Simulation summary

When Ti5Cu3 [#229] is calculated with r2SCAN, the ΔEf is 0.03 eV atom⁻¹.
When Al4CO4 [#36] (+1.5% uniaxial strain parallel to [001]) is calculated with optB88-vdW, the theoretical lowest direct bandgap is 3.973 eV.
When K2Ti2F4BrCl3 [#107] is calculated with r2SCAN (remark: doubtful: the run may have ended in a false, metastable or unconverged electronic or spin state), the theoretical E_gap is 0.00 eV.
We ran r2SCAN on CsRbNaAlH6 [F-43m] (+1% biaxial strain in the (001) plane) and found that its total (electronic + ionic) dielectric constant is 8.5.
We ran PET-OMat-S (machine-learned potential) on Nb3AsP2 [#187] and found that its G_VRH is 110.0 GPa, its VRH-averaged elastic modulus E is 273.1 GPa, its elastic constant C11 is 254.9 GPa, its elastic constant C12 is 112.8 GPa, its elastic constant C13 is 122.2 GPa and its elastic constant C33 is 399.6 GPa.
When MgBeZn2Te4 [#156] is calculated with PBEsol, the directionally averaged hole effective mass (harmonic mean) is 0.320 m0, the G_VRH is 20.64 GPa, the VRH-averaged elastic modulus E is 54.07 GPa, the elastic constant C11 is 76.24 GPa and the elastic constant C12 is 33.53 GPa.
We ran AM05 on Sc2TiRu3Si3 [Amm2] and found that its cell volume per atom is 14.6 A^3/atom.
We ran MN12-SX on tetragonal SiS2 and found that its theoretical lowest direct bandgap is 4.297 eV.